Computed values

## SiO2(101) (α-cristobalite, 4.9 single silanols/nm²), band of the Si-O stretch of OH bonded to Si (mixed with the bend of OH bonded to Si; motion of the slab's own bonds; the lower in wavenumber of 2 such; one mode per cell) at the reacting site after the step O-SiMe3* + AlMe3 → O-AlMe2* + SiMe4 (earlier: SiMe3(NMe2) binds at O-H and loses NMe2 as HNMe2), 1.6 nm² surface cell
PBEsol results
remark: such values missed their lab check in r2SCAN+rVV10; the product may have lower forms
harmonic frequency ω: 906 cm⁻¹